r2SCAN run on low-density amorphous InGaZnO4 (5.53 g/cm³), O atom (bonded to 1 In, 1 Ga and 2 Zn; 2.59 Å from the defect) at an O vacancy holding two H (charge 0; as two H on metals; the missing O was bonded to 2 In and 1 Zn; nearest metals In at 2.0 Å, Zn at 2.1 Å, In at 2.1 Å, Zn at 3.6 Å and Zn at 3.6 Å) (remark: such values missed their lab check; a learned potential made the glass; the sign means little, as η is near 1) finished: ¹⁷O QCC (C_Q) = -2.69 MHz, EFG tensor asymmetry = 0.93